crystal, symmetry, case, expt., method, result
Re3Cr2, P4/mmm, -, -, PBEsol, average volume per atom 13.3 Å³ per atom
Pd3Co, P6_3/mmc, +1.5% biaxial strain in the (0001) plane, -, PBEsol, cell parameter a 5.463 Å; c-axis length 4.323 Å; mass per unit volume 11.24 g/cm³; average nearest-neighbor distance 2.656 Å; shortest Pd–neighbor distance in the first coordination shell 2.656 Å; maximum first-shell bond length around palladium 2.790 Å
HfSnPtSe6, P3m1, -, -, rSCAN, calculated bandgap 0.34 eV
MgS, F-43m, -, MgS (Fm-3m): formation enthalpy = -346 kJ/mol (298.15 K), PBEsol, enthalpy of formation -1.41 eV atom⁻¹